Ti₂NbTa₂C₅ (R3m), hafnium replacing tantalum (Hf_Ta) (site 2 of 2), 16.7% Hf doping / PBEsol / a-axis length: 3.116 Å / c-axis lattice parameter: 38.01 Å / avg. dopant–NN distance (6 neighbors): 2.240 Å / relative change in volume per atom: 0.685 %